First-principles data

Task: estimate the PBEsol+DMFT result for Mg4IrNiIn2 in P-6m2, hexagonal (in the Mg4IrPtIn2 lattice).
Answer: largest lasting moment of a d shell in the paramagnet 0.066 μB, largest instantaneous moment of a d shell 0.921 μB and mass enhancement of the quasiparticles 1.076

Task: estimate the PBEsol+DMFT result for AgCuCl6 in R-3, rhombohedral (pressure: 3 GPa).
Answer: largest lasting moment of a d shell in the paramagnet 0.005 μB and largest instantaneous moment of a d shell 0.285 μB

Q: What does PBEsol+DMFT give for Mn5Fe2Co3 in P4/mmm, tetragonal (biaxial ε_∥ = -1%, (100) plane)?
A: The largest lasting moment of a d shell in the paramagnet is 3.033 μB and the largest instantaneous moment of a d shell is 3.318 μB.

Q: What does PBEsol+DMFT give for RuCoSi in P4/nmm, tetragonal (biaxial ε_∥ = +3%, (001) plane)?
A: The largest lasting moment of a d shell in the paramagnet is 0.313 μB, the largest instantaneous moment of a d shell is 1.514 μB and the mass enhancement of the quasiparticles is 1.472.

Q: What does PBEsol+DMFT give for RhCo7 in Fm-3m, cubic (biaxial ε_∥ = +3%, (001) plane)?
A: The largest lasting moment of a d shell in the paramagnet is 0.940 μB, the largest instantaneous moment of a d shell is 1.668 μB and the mass enhancement of the quasiparticles is 2.342.

Task: estimate the PBEsol+DMFT result for FeCoPt2Ni2 in P-6m2, hexagonal.
Answer: largest lasting moment of a d shell in the paramagnet 2.653 μB and largest instantaneous moment of a d shell 2.843 μB

Task: estimate the PBEsol+DMFT result for B11 TiAu in P4/nmm, tetragonal (-0.8% strain applied along the [001] axis).
Answer: largest lasting moment of a d shell in the paramagnet 0.100 μB, largest instantaneous moment of a d shell 1.660 μB and mass enhancement of the quasiparticles 1.156

Q: What does PBEsol+DMFT give for MnP-type palladium monosilicide (pressure: 4.5 GPa)?
A: The largest lasting moment of a d shell in the paramagnet is 0.000 μB, the largest instantaneous moment of a d shell is 0.779 μB and the mass enhancement of the quasiparticles is 1.013.